## Pd on Ir's site in amorphous Ir45Ta55, mean over sites
RPBE on r2SCAN geometries results
remark: not checked against measurements; a learned potential made the glass; only 2 sites gave a value; sites were chosen for an easy hop of the host's atom
impurity–vacancy binding energy with a neighboring V_Ir (positive values mean attraction): -0.01 eV
vacancy-mediated migration barrier into an adjacent Ir vacancy: 0.76 eV

## 2H-WSe₂, hydrogen-oxygen pair (Hᵢ–O_Se), 2H polytype, at the measured lattice, charge 0, C3v symmetry, local vibrational mode: the highest of 4, mainly a stretch of O-H
RPBE results
harmonic frequency calculated in the 72-atom host supercell with one k-point: 3132 cm-1

## individual Pt adatom at the Rh(111) B-step with triangular microfacets
RPBE results
remark: the same calculation in r2SCAN+rVV10 missed its lab check on barriers
hopping activation energy on the upper side of the step, on the terrace: 0.196 eV
diffusion barrier for hopping along the lower step edge: 0.708 eV
barrier for adatom descent by rolling over the step edge, from the upper-edge site: 0.449 eV
Ehrlich–Schwoebel barrier for hopping (step-descent saddle energy minus terrace saddle energy): 0.230 eV
step-descent barrier by exchange, from the upper step edge: 0.474 eV
Ehrlich–Schwoebel barrier for exchange (step-descent saddle energy minus terrace saddle energy): 0.256 eV

## Si₂N₂O (Cmc2₁, #36), aluminum-aluminum pair (Al_Si–Al_Si), charge +1, spin 3/2, about C1 symmetry, nucleus: Si with 1 O at 1.61 Å and 3 N at 1.70 to 1.77 Å, 3.51 Å from the atom with the most spin
DD-PBE0 on HSE06 geometries results
spin-up minus spin-down electron count in the atom's Voronoi cell: -0.003 electrons